DFT results

crystal, symmetry, case, measured, theory, remark, result
RaRu2Sb2, I4/mmm, -, -, r²SCAN+rVV10, -, density 8.82 g/cm³; energy above competing phases 69 meV/atom; cohesive energy 4.59 eV/atom; states at Fermi level 0.31 per eV per atom
GaAl2N3, "P3m1, #156", temperature: 300, -, r2SCAN, -, "lattice thermal conductivity in its best direction at 300 K by the Boltzmann equation in r2SCAN 160.37 W/(m K); lattice thermal conductivity in r2SCAN at 300 K in the worst direction 56.40 W/(m K); ratio of the lattice thermal conductivity in r2SCAN at 300 K in the best direction to that in the worst 2.8; mean lattice thermal conductivity with one isotope of each element at 300 K by the Boltzmann equation in r2SCAN 133.54 W/(m K); mean width of the phonons, as a share of their frequency, at 300 K by the Boltzmann equation in r2SCAN 0.2 %; free path beyond which half of the heat is carried at 300 K by the Boltzmann equation in r2SCAN 149.1 nm"
Cs2Au3, "Immm, #71", -, -, r²SCAN+rVV10, -, width of the hyperbolic range of photon energy 0.41 eV; chroma C* 4; lightness L* 64; redness a* 4; yellowness b* -2; least plasma energy over polarisations 1.37 eV
BiSBr, "Pnma, #62", -, -, "r²SCAN+rVV10 with independent particles and r²SCAN+rVV10's gap, at long wavelengths", -, long-wave birefringence by independent particles 0.108; long-wave refractive index by independent particles 2.82
BaTeO3, "P2_1/m, #11", -, -, DD-r²SCANH with spin-orbit coupling, -, excess of the least direct gap over the band gap by DD-r2SCANH 0.00 eV
LiPd2Zn, "Fm-3m, #225", -, -, r2SCAN, -, phonon-limited resistivity at 300 K along the best direction in r2SCAN 3.67 μΩ cm; ratio of the highest to the lowest resistivity by direction in r2SCAN 1; phonon-limited resistivity at 77 K by Ziman's formula in r2SCAN 0.61 μΩ cm; rise of the phonon-limited resistivity with temperature at 300 K in r2SCAN 0.369 % per K; Drude lifetime of the electrons at 300 K in r2SCAN 32.7 fs; plasma energy in r2SCAN 6.39 eV
HgSO4, "Pmn2_1, #31", -, "refractive index 1.81 (at 589 nm, middle principal value)", "HSE06, of the electrons alone, at long wavelengths", -, birefringence 0.121; refractive index 1.791
YPd2Cd3, "P6/mmm, #191", -, -, PBE, -, volume 21.1 Å³ per atom
ordered In0.5Ga0.5Te, "R3m, #160", -, -, r2SCAN, -, computed least direct gap 0.78 eV
B4N4Te3, "P2, #3", -, -, "r²SCAN with independent particles and r²SCAN's gap, where absorption reaches 1 per μm", "by direct transitions alone, 0.21 eV above the indirect gap", photon energy at which absorption reaches 1 per μm 1.59 eV
MgGa2Br8, "I-4m2, #119", -, -, r²SCAN+rVV10, -, volume 32.1 Å³ per atom
CsGaSbBr7, "Pnma, #62", -, -, r²SCAN+rVV10, -, volume 35.0 Å³ per atom
Li5TlB4, "P-3m1, #164", -, -, r2SCAN, -, energy of formation -0.15 eV per atom
Mg2SiSe4, "Pnma, #62", -, -, r²SCAN+rVV10, -, net moment 0.00 μB per atom
LiNi2O4, "P2/m, #10", -, -, r2SCAN, the magnetic order is undecided, largest atomic moment 0.84 μB; magnetisation 0.18 T; lead of parallel spins over the best other order 1 meV per magnetic atom
TlGe2SbSe6, "P1, #1", -, -, PBEsol, without LO-TO splitting, top optical phonon 287 cm⁻¹